DFT results

With MS-PBEl, we obtain for L10 CrPt a net spin moment of 0.00 μB per atom.
With MACE-MPA-0 (machine-learned potential), we obtain for TaPt2 (No. 63) (uniaxially strained by +1.5% along [100], zero transverse strain) a strain-induced change in total energy of 4.862 meV atom⁻¹ and a uniaxial tensile stress (negative in compression) of 6.274 GPa.
Calculations on BaAg2Si2 (No. 139) (biaxially strained by -1% in the (110) plane) with r²SCAN yield an atomic volume of 21.5 Å^3/atom.
Calculations on MgZn4S4Se (No. 160) (biaxially strained by +2% in the (0001) plane) with r²SCAN yield a strain-induced change in total energy of 7.149 meV atom⁻¹ and a mean in-plane stress (negative in compression) of 2.680 GPa.
With PBEsol+U, we obtain for Lu2Ni2Ga (No. 71) a N(E) within ~0.2 eV of EF of 0.617 states/eV per atom.
With r²SCAN, we obtain for Mg4GaNbO8 (No. 216) a ρ_calc of 4.326 g cm⁻³, a mean nearest-neighbor separation of 1.918 Å, an a-axis lattice constant of 8.413 Å and an avg. NN distance at the Ga site (4 neighbors) of 1.875 Å.
Calculations on Mg3Sb2 (P-3m1) (+1% uniaxial strain along [0001]) with PBE0 yield a computed lowest direct bandgap of 2.376 eV.
With r²SCAN, we obtain for MgZnHg4Se4Te2 (No. 8) an average nearest-neighbor distance around Zn (CN = 4) of 2.541 Å and an average nearest-neighbor distance around Hg (CN = 4) of 2.741 Å.
With SevenNet-0 (machine-learned potential), we obtain for RuPtO4 (No. 65) (biaxially strained by +1.2% in the (001) plane) a lowest q = 0 optical phonon frequency ν_opt (minus sign if imaginary) of 123.2 cm-1.
Calculations on CdPbGe2P4 (No. 82) with r²SCAN yield a formation energy of 0.02 eV per atom.
With r²SCAN, we obtain for LiBa4CuC2O10 (No. 121) an a-axis lattice constant of 5.761 Å, a c-axis lattice parameter of 15.26 Å, a ρ_calc of 5.273 g cm⁻³ and a mean nearest-neighbor separation of 1.807 Å.
With MGGAC, we obtain for MgAg2SnS4 (No. 111) a computed bandgap of 1.37 eV.